formula & system & theory & remark & interaction energy at a separation of 1 Å [eV] & interaction energy at a separation of 1.1 Å [eV] & interaction energy at a separation of 1.2 Å [eV] & interaction energy at a separation of 1.3 Å [eV] & interaction energy at a separation of 1.4 Å [eV] & interaction energy at a separation of 1.5 Å [eV] \\
\hline
Cl–Hf pair (neutral atoms, isolated) & lowest electronic state found, relative to the separate atoms & scalar-relativistic PBE0 & not checked against measurements; lacks spin-orbit coupling, which matters here & 129.6 & 83.86 & 54.93 & 34.80 & 21.36 & 12.23 \\